Simulation summary

r2SCAN gives an O atom (bonded to 2 In and 1 Ga; 3.98 Å from the defect) at an O vacancy holding one H (charge +1; as H on metal; the missing O was bonded to 1 In and 2 Ga; nearest metals Ga at 1.9 Å, In at 2.0 Å, Ga at 2.9 Å, In at 3.1 Å and Zn at 3.3 Å) in amorphous phase of In-Ga-Zn-O with 1:2:1 cation stoichiometry (remark: such values missed their lab check; a learned potential made the glass; includes a lasting rearrangement of the glass; the sign means little, as η is near 1) a ¹⁷O quadrupole coupling constant (C_Q) of 5.24 MHz and an asymmetry η_Q of the quadrupole coupling tensor of 0.94.

r2SCAN+rVV10 gives Mn incorporated on the W sublattice in 2H-WS2 in P63/mmc a net atomic charge of Mn from Bader analysis, defect charge state +1 of 0.96 e, a net atomic charge of Mn from Bader analysis, defect charge state 0 of 1.05 e, a net atomic charge of Mn from Bader analysis, defect charge state -1 of 1.09 e and a net atomic charge of Mn from Bader analysis, defect charge state -2 of 1.13 e.

r2SCAN+rVV10 gives the etch step (*O)2Si(OH)2 + HF(g) → (*O)SiF(OH)2 + *OH (HF breaking the Si-O back bond) on α-quartz SiO2(0001) with 9.7 geminal silanols per nm² (1.44 nm² cell) a length of the newly formed Si-F bond in the product of 1.60 angstrom and a length of the newly formed O-H bond in the product of 0.97 angstrom.

transition-state theory on optB88-vdW//r2SCAN+rVV10 gives the reaction O-H* + Ru(tmm)(CO)3 → O-Ru(CO)3(tmm·H)* (Ru(tmm)(CO)3 = tricarbonyl(trimethylenemethane)ruthenium) at a full inhibitor layer of (dimethylamino)trimethylsilane (bound by SiMe3(NMe2) + H* → SiC3H9* + C2H7N; 2.8 per nm²) on Cu2O(100) with 5.6 bridging OH/nm² (model of native copper oxide) (1.43 nm² supercell, gas pressure 10 Pa) (remark: not checked against measurements; from a constrained structure, not a true saddle; the final products' energy is unknown; with estimated vibrations) a log10(r_net / s⁻¹) per site at 150 °C, competing reactions neglected of -43.1, a log10(r_net / s⁻¹) per site at 250 °C, competing reactions neglected of -35.0 and a log10(r_net / s⁻¹) per site at 350 °C, competing reactions neglected of -29.5.